| Crystal | Symmetry | Case | Method | Remark | Result |
|---|---|---|---|---|---|
| Al2AsBi | R3m | (11-20) surface, 8.4 Å film | DFT (LDA) | - | calculated bandgap energy 0.66 eV |
| Al2GaSb2As | Imm2, no. 44 | (1 0 0) surface plane, 4.3 Å thick | r²SCAN+D3(BJ) | doubtful: it includes the strain energy of another functional's geometry | surface formation energy 0.63 J m-2 |